When monoclinic Rb3NaAu2Sb2 in Pm, monoclinic is calculated with r²SCAN+rVV10, the rubidium 4p occupation number per atom is 6.0, the occupied Rb 4p band centre relative to the VBM is -11.93 eV, the gold 5d occupation number per atom is 9.8, the occupied Au 5d band centre relative to the VBM is -3.67 eV, the antimony 5s occupation number per atom is 1.7 and the occupied Sb 5s band centre relative to the VBM is -8.41 eV.
We ran r²SCAN+rVV10 on monoclinic CdZnTe2 in Cm, monoclinic and found that its cadmium 4d occupation number per atom is 10, its occupied Cd 4d band centre relative to the VBM is -8.44 eV, its zinc 3d occupation number per atom is 10, its occupied Zn 3d band centre relative to the VBM is -6.89 eV, its tellurium 5s occupation number per atom is 1.9 and its occupied Te 5s band centre relative to the VBM is -11.04 eV.
We ran r2SCAN on Mg3Co2Ga7 in C2/c and found that its cobalt 3d occupation number per atom is 8.1, its normalized first moment of the occupied Co 3d projected density of states about EF is -1.78 eV, its gallium 4s occupation number per atom is 1.2, its normalized first moment of the occupied Ga 4s projected density of states about EF is -6.63 eV, its gallium 4p occupation number per atom is 2.4 and its normalized first moment of the occupied Ga 4p projected density of states about EF is -3.74 eV.
We ran r2SCAN on orthorhombic CaMgAg in Pnma, orthorhombic and found that its silver 4d occupation number per atom is 9.9 and its normalized first moment of the occupied Ag 4d projected density of states about EF is -5.21 eV.